When an O atom (bonded to 1 Ga and 2 Zn; 3.13 Å from the defect) at interstitial H (charge -1; as H on metal; nearest metals Zn at 1.6 Å, Zn at 1.7 Å, Ga at 3.7 Å, In at 3.8 Å and Zn at 3.9 Å) in low-density a-InGaZnO4 model with ρ = 4.75 g·cm⁻³ is calculated with HSE06 on r²SCAN geometries (remark: such values missed their lab check; a learned potential made the glass; usually not the lowest form at this charge; includes a lasting rearrangement of the glass), the C_Q(¹⁷O) is 5.30 MHz.